{"compound": "Si adatom on the Si-terminated (101) surface of C11b WSi₂", "system": "ideal cut, lowest-energy termination", "method": "DFT (PBEsol)", "remark": "not checked against measurements; this ideal face wouldn't be stable in equilibrium; may not be converged with the cell's size", "effective formation energy (against the bulk, stoichiometric crystal at 300 °C) [eV]": -0.43}
{"compound": "Ni adatom on Ni/Si-terminated δ-Ni2Si(101)", "system": "ideal cut, lowest-energy termination", "method": "r2SCAN meta-GGA", "remark": "not checked against measurements; may include the magnetism of the slab's underside; uses lower magnetic states in which it wasn't relaxed", "effective formation energy (against the bulk, stoichiometric crystal at 300 °C) [eV]": 0.64}